InGaZnO4 (amorphous, low density, 4.75 g/cm³), O atom (bonded to 2 In and 1 Ga; 2.88 Å from the defect) at interstitial H (charge -1; as H on metal; nearest metals Ga at 1.6 Å, Ga at 2.0 Å, Ga at 2.8 Å, Zn at 3.3 Å and In at 3.4 Å) | HSE06 on r2SCAN geometries (remark: such values missed their lab check; a learned potential made the glass; usually not the lowest form at this charge) | oxygen-17 quadrupolar coupling C_Q: 5.01 MHz
m-HfO2, silicon in an interstitial position, in the lowest form on its migration path | HSE06 (remark: not checked against measurements) | relaxation volume in charge state +4 with the Fermi level at the valence band maximum: 9.7 Å³ | relaxation volume in charge state +4 with the Fermi level at the conduction band minimum: 10.0 Å³
NH2/OH/NH-terminated amorphous Si2N2O (1.7, 3.4 and 3.4 groups/nm², respectively), Si2H6 adsorbed, 1.18 nm² cell | HSE06-D3(BJ)//r2SCAN+rVV10 (remark: not checked against measurements; one patch of a glass that a learned potential made; the slab has a lower form) | adsorption energy for molecular (undissociated) adsorption, negative if favorable: -0.59 eV
gas-phase reaction Ti(OMe)3(OiPr) → TiH(OMe)3 + Me2CO | CCSD(T)//PBE0-D3(BJ) (remark: not checked against measurements) | heat of reaction at 298 K (ΔH, negative if exothermic): 203.1 kJ mol⁻¹
gas-phase reaction Hf(CH3)2Cp2 + cyclo[OSiH2OSiH2OSiH2] → Hf(OSiH2OSiH2OSiH2CH3)(CH3)Cp2, second reactant: a molecular model of a siloxane ring of three Si; surface modeled: silica | PBE0-D3(BJ)//ωB97X-D3(BJ) (remark: not checked against measurements) | enthalpy of the singlet transition state relative to the separated reactants at 298 K: 68.9 kJ mol⁻¹
one HF molecule on free-standing graphene with a divacancy whose 4 rim atoms are replaced by O | transition-state theory on r2SCAN+rVV10 (remark: not checked against measurements; rough, by a factor of ten or more; no tunnelling) | log10 of the permeation rate per pore in s⁻¹ from the gas at 1 bar and 25 °C: -48.1 | common logarithm of the kinetic prefactor in s⁻¹ for transmission through one opening from gas at 1 bar and 25 °C: 3.3 | log10 of the permeation rate per pore in s⁻¹ from the gas at 1 bar and 400 °C: -18.8 | common logarithm of the kinetic prefactor in s⁻¹ for transmission through one opening from gas at 1 bar and 400 °C: 4.0
monoclinic ZrO2 [P21/c], Nb migration by the vacancy mechanism, path: the lowest for long-range travel along one line, on Zr's site, paired with a vacancy of Zr, charge -3 | HSE06 (remark: not checked against measurements) | diffusion barrier: 3.17 eV
non-crystalline In–Ga–Zn oxide with [In]:[Ga]:[Zn] = 5:1:6, In atom (bonded to 6 O at 2.12 to 2.41 Å), defect-free, quenched sample 4 | LAK on r2SCAN geometries (remark: such values missed their lab check, which had only other elements; a learned potential made the glass) | QCC C_Q for In-115: -132 MHz
alpha-Ge, substitutional iridium dopant | DD-RSH-CAM | d_min(Ir–Ge), q = +1: 2.39 Å | Ir off-site displacement, q = +1: 0.08 Å | d_min(Ir–Ge), q = 0: 2.37 Å | Ir off-site displacement, q = 0: 0.05 Å | d_min(Ir–Ge), q = -1: 2.32 Å | Ir off-site displacement, q = -1: 0.26 Å
Ti5Si3 [P6_3/mcm], V_Ti-V_Si divacancy | RPBE (remark: not checked against measurements; uses lower magnetic states in which it wasn't relaxed) | association energy (> 0 is attractive) for Si vacancy and Ti vacancy: 0.47 eV
Cl on O's site in a stack of amorphous SiO2 between Mo(110) electrodes with 1.8 more O per nm², 8.7 Å from the electrode's outer plane at interface 1, in the amorphous SiO2, at a site bonded to 2 Si, 8.9×10¹³ per cm² | HSE06 (remark: one site in one model; the defect moves or rebonds away from this site; includes a wider rearrangement of the stack; a lone defect's would differ; not checked against measurements) | formation energy at the Fermi energy of the electrode, using Cl2 and O2 molecules as chemical potential references: 5.23 eV
SiC [P6_3mc], C_Si at the (0001) double Shockley stacking fault (2SSF) of type (6,2), 4H polytype, Zhdanov numbers counted towards the Si face, charge 0 | HSE06 on r2SCAN geometries (VASP) (remark: not checked against measurements) | ΔE_seg = E(site nearest fault plane) − E(bulk cubic site): 0.008 eV
BeTe [F-43m], laterally shifted antiphase boundary on (110), after sliding sideways from the ideal structure | HSE06 on r2SCAN geometries (remark: not checked against measurements) | fault energy per unit area: 555 mJ/m²
bare W(110), reaction Mo(CO)6 → Mo(CO)5* + CO* at a full inhibitor layer of butylphosphonic acid (bound by BuPO3H2 → PC4H10O3* + ½ H2; 5.4 per nm²), 1.48 nm² cell | rev-vdW-DF2//r2SCAN+rVV10 (remark: not checked against measurements; a structure isn't fully relaxed; an inhibitor lifts off the surface, over an unknown barrier; from a constrained structure, not a true saddle; includes a rearrangement of the surface; the inhibitors move aside, over an unknown barrier) | transition-state level, with the zero of energy at the separated reactants: 4.93 eV | E_a from the adsorbed state: 5.36 eV | ΔE‡ shift of the TS level by the inhibitor (inhibited − uninhibited, best site on each): 9.77 eV
the gas-phase reaction CF3Cl → CF3 + Cl | a collision-limit estimate on PBE0-D3(BJ) (remark: not checked against measurements) | log10(k∞,max/s⁻¹) at 200 °C: -21.6 | log10(k∞,max/s⁻¹) at 300 °C: -14.9 | log10(k∞,max/s⁻¹) at 400 °C: -10.1
fluorinated wurtzite ZnO(0001), with 5.6 bridging F per nm², etch step *ZnF + HCl(g) → *ZnF-Cl + H (on 1 F) (HCl splitting its H-Cl bond), at a site with one O that starts bonded to Zn at 1.94, Zn at 2.01, Zn at 2.04 and Zn at 2.05 Å, 1.08 nm² cell | r2SCAN+rVV10 (remark: not checked against measurements; other bonds change too; the polar slab has an unscreened field) | energy of the same dissociation (from the separated reactants to its lowest product found, which may be bonded otherwise than in the equation): -1.53 eV